Simulation summary

PbGaBrCl2 (P21/m) / r²SCAN+rVV10 / distance to the next valence band: 0.24 eV
C28H28N4O2S2 (P-1) / r²SCAN+rVV10 / distance to the next valence band: 0.01 eV
MgH2P2O6·4H2O (P-1) / r²SCAN+rVV10 / distance to the next valence band: 0.59 eV
RbKHgO (Imm2) / r²SCAN+rVV10 / distance to the next valence band: 0.80 eV